near-interfacial H_i defect in an a-Al₂O₃/a-Si₃N₄ stack, distance to interface 2 = 3.8 Å, in a-Si₃N₄, CN(N) = 1 at q = +1, CN(Si) = 1 at q = -1 by TASK (remark: one site in one model; its rebonding leaves an atom further out short of a bond; the H stays a proton, with its electrons on the stack's own atoms; not converged with the cell's size; its depth differs with its charge; the same calculation in HSE06 missed its lab check) → effective correlation energy U (charge 0) -2.91 eV
O vacancy close to the o-HfO₂(100)/a-SiO₂ heterointerface, depth 5.8 Å in o-HfO₂ (from interface 1), 3-fold Hf-coordinated site by r²SCAN (remark: one site in one model; the same calculation in HSE06 missed its lab check) → effective correlation energy U (charge +1) 0.48 eV, effective correlation energy U (charge 0) 1.10 eV, effective correlation energy U (charge -1) 0.07 eV
a Si vacancy near the interface of HfO2/SiO2 on Si(110), 0.6 Å into the Si from interface 4, the lower (110) face of Si against SiO2, at a site bonded to 1 O + 3 Si by r²SCAN (remark: one site in one model; the defect moves or rebonds away from this site; includes a wider rearrangement of the stack; not converged with the cell's size; the same calculation in HSE06 missed its lab check) → effective correlation energy U (charge +1) -0.56 eV, effective correlation energy U (charge 0) 1.92 eV, effective correlation energy U (charge -1) -0.49 eV
N on O's site near the interface of SiO2 on Si(001), 0.5 Å into the amorphous SiO2 from interface 2, at a site bonded to 2 Si by HSE (remark: one site in one model; includes a wider rearrangement of the stack; this method missed its lab check) → effective correlation energy U (charge 0) 0.94 eV